With DFT (PBEsol), we obtain for ordered NiSi0.5Ge0.5 in Pmc21 a volume of 12 Å³/atom.